{"formula": "monoclinic RbV₂SbO₈", "sg": "C2/m, #12", "xc": "r2SCAN", "calculated minimum vertical band gap in the presence of SOC [eV]": 3.45}